Computed values

At the HISS level, a V_O complex with 2 N replacing 2 neighboring O, near the a-HfO2/a-In2O3 interface (0.6 Å into the a-In2O3 from interface 1) (remark: one site in one model; one charge is only metastable; the glass itself may hold the carrier; the same calculation in HSE06 missed its lab check) shows a (-1/-2) charge transition level above the VBM of amorphous In2O3 of 3.53 eV.